{"formula": "BaAu3Ga", "sg": "I4mm", "xc": "OFR2", "density of states within about 0.4 eV of the Fermi energy [states/eV per atom]": 0.428}
{"formula": "PdAg2Se", "sg": "Cmcm", "xc": "PBEsol", "ΔEf [eV/atom]": -0.11}